Calculated properties

Formula  Theory  Remark  Result
AlBr3(a) → AlBr2(a) + Br(a) on the Mo(111) facet  harmonic transition-state theory on r2SCAN+rVV10//rev-vdW-DF2  the same calculation in rev-vdW-DF2 missed its lab check on barriers  lg(k_fwd/s⁻¹) at 200 °C 10.2; lg(k_fwd/s⁻¹) at 300 °C 10.6; lg(k_fwd/s⁻¹) at 400 °C 10.9; lg(k_rev/s⁻¹) at 300 °C, site-normalised, unit coverages 6.2; log₁₀ of the surface reaction probability per collision from the gas phase at 300 °C 0.0
the reaction RuCl2(CO)3* + Al* → RuCl(CO)3* + AlCl* on Ru(0001)  harmonic transition-state theory on r2SCAN+rVV10//rev-vdW-DF2  the same calculation in rev-vdW-DF2 missed its lab check on barriers  log10 of the forward rate constant in site⁻¹ s⁻¹ at 200 °C and unit coverages 9.2; log10 of the forward rate constant in site⁻¹ s⁻¹ at 300 °C and unit coverages 9.9; log10 of the forward rate constant in site⁻¹ s⁻¹ at 400 °C and unit coverages 10.3; lg(k_rev/s⁻¹) at 300 °C, site-normalised, unit coverages 0.7